Computed values

Compound; Case; Method; Remark; Infrared intensity per cell for polarization perpendicular to the surface [km/mol]
Q³ α-cristobalite SiO2(101) surface (4.9 SiOH nm⁻²); band of the Sn-O stretch of OH bonded to Sn (one mode per cell) at the reacting site after the step Sn-O-H* + HfCl4 → Sn-O-HfCl3* + HCl (earlier: SnCl4 binds at O-H and loses Cl as HCl, then H2O replaces the grafted group's Cl with OH, releasing HCl (three times)), 1.6 nm² cell; rev-vdW-DF2; "not checked against measurements; the product may have lower forms"; 2.9